We ran r2SCAN+rVV10 on monoclinic MnPd10(100) (C2/m) (d_slab = 13.4 Å) and found that its magnetic moment is 0.67 μB per atom. When Fe5Co3PtNi (P4mm) is calculated with r²SCAN, the magnetic moment is 2.18 μB per atom. We ran HSE12s on monoclinic Ca2CrSbO6(010) (P21/c) (d_slab = 8.3 Å) and found that its magnetic moment is 0.17 μB per atom. We ran r²SCAN on the (110) surface of Cs2CrF6 (Fm-3m) (9.4 Å film) and found that its magnetic moment is 0.22 μB per atom. We ran GGA-PBEsol on the (001) surface of YRuO3 (Pnma) (5.1 Å film) and found that its magnetic moment is 0.55 μB per atom. We ran r²SCAN on tetragonal Mn4Co3Ni (P4/mmm) and found that its magnetic moment is 2.14 μB per atom. We ran GGA-PBEsol on orthorhombic ErZn2 (Imma) and found that its magnetic moment is 0.86 μB per atom. When YHo2Cs3Se6 (C2/m) is calculated with PBEsol+SOC (remark: not the ground state), the magnetic moment is 0.64 μB per atom. When the (11-20) surface of La2CoCuO6 (R-3) (10.9 Å film) is calculated with BEEF-vdW, the magnetic moment is 0.18 μB per atom. When Cr2Ga2Se3S3 (Cm) is calculated with r²SCAN, the magnetic moment is 0.60 μB per atom. When the (110) surface of Rb2NaRuF6 (Fm-3m) (6.0 Å film) is calculated with r²SCAN, the magnetic moment is 0.10 μB per atom. When monoclinic NiAu2(001) (C2/m) (d_slab = 13.4 Å) is calculated with GGA-PBEsol, the magnetic moment is 0.10 μB per atom. We ran r²SCAN on tetragonal CrAl8(001) (I4/mmm) (d_slab = 7.8 Å) and found that its magnetic moment is 0.40 μB per atom. When tetragonal Mn2Ga5(100) (P4/mbm) (d_slab = 4.3 Å) is calculated with BEEF-vdW, the magnetic moment is 0.87 μB per atom. When tetragonal CaMnSb2(100) (P4/nmm) (d_slab = 6.4 Å) is calculated with HISS (remark: not the ground state), the magnetic moment is 0.85 μB per atom. We ran GGA-PBEsol on monoclinic Fe4ZnGa(010) (C2/m) (d_slab = 4.0 Å) and found that its magnetic moment is 1.60 μB per atom. We ran HISS on tetragonal RhCo (P4/mmm) and found that its magnetic moment is 1.64 μB per atom. We ran LDA on a 2D sheet of monoclinic Zr2VTe6 (C2/m) (1 ML) and found that its magnetic moment is 0.17 μB per atom. We ran r²SCAN on the (010) surface of Co4PdNi3 (C2/m) (6.3 Å film) and found that its magnetic moment is 1.30 μB per atom. We ran LDA on monoclinic Cr2Rh3Pt4 (C2/m) (remark: not the ground state) and found that its magnetic moment is 0.35 μB per atom. We ran PBEsol+SOC on tetragonal Hf3Mn2Ag(110) (P4/mmm) (d_slab = 4.4 Å) and found that its magnetic moment is 0.44 μB per atom. When a film, in (11-20) orientation, of CoNiCu3 (approximately 7 Å thick, with Pt on the outermost Co sites) is calculated with BLYP, the magnetic moment is 0.29 μB per atom. We ran GGA-PBEsol on trigonal RuCoPbO6 (P312) and found that its magnetic moment is 0.11 μB per atom. When LiCe2O3H (Immm) is calculated with HSE, the magnetic moment is 0.29 μB per atom.